First-principles data

When GePoTe (P21/m) is calculated with rev-vdW-DF2, the mean distance from Te to its 2 nearest neighbours is 2.763 Å.

When triclinic Sr2Ag2Bi2Se3S3 (No. 2) (2 + 2 superlattice) is calculated with r²SCAN, the formation energy is -0.99 eV/atom.

We ran LDA on monoclinic Sr2Fe2As2N (No. 12) and found that its density of states within about 0.4 eV of the Fermi level is 0.593 states/eV per atom.

When Li4ReWS6 (R-3) (1 + 1 superlattice) is calculated with OFR2, the density of states within about 0.4 eV of the Fermi level is 0.501 states/eV per atom.

We ran PBEsol on trigonal NbMoRu2Co2 (No. 164) (2 + 2 superlattice) and found that its formation energy is -0.14 eV/atom.

When trigonal NaLiSc2S4 (No. 156) (1 + 1 superlattice) is calculated with vdW-DF2, the onset of strong absorption (10 per μm) is 2.397 eV, the reflectance at 589 nm is 27.89 %, the refractive index at 589 nm is 3.238, the extinction coefficient at 589 nm is 0.010, the refractive index at 193 nm is 1.297 and the extinction coefficient at 193 nm is 1.099.

When an ultrathin sheet of HfSSe (two layers, parallel, Se over S) is calculated with PBEsol (remark: doubtful), the ionization energy is 5.93 eV.

When monoclinic HfTiN (No. 10) is calculated with PBEsol, the formation energy is -1.41 eV/atom.